DFT results

Within r2SCAN+SOC, LaPd₄Sn₂ (001) [P4₂/mnm, No. 136] (d_slab = 10.6 Å) is found to have a computed electronic band gap of 0.0 eV.
Within r2SCAN+D3(BJ), a neutral H vacancy (site 3 of 5) in C6NH6Br3 [P21/m] (32-atom cell) is found to have a net spin magnetic moment per cell of 1 μ_B and a largest local magnetic moment (spin contribution) of 0.508 μ_B.